{"compound": "trigonal Np2N2Se", "space_group": "P-3m1", "method": "DFT-r2SCAN", "total magnetic moment per atom [Bohr magnetons per atom]": 0.00}
{"compound": "hexagonal TiAmSi3O9", "space_group": "P-6c2", "method": "r²SCAN+U", "total magnetic moment per atom [Bohr magnetons per atom]": 0.50}
{"compound": "monoclinic CrRb2CsCl8", "space_group": "P2/m", "method": "r²SCAN+U+rVV10", "total magnetic moment per atom [Bohr magnetons per atom]": 0.02}
{"compound": "hexagonal In2RuZr6", "space_group": "P-62m", "method": "DFT-r2SCAN", "total magnetic moment per atom [Bohr magnetons per atom]": 0.06}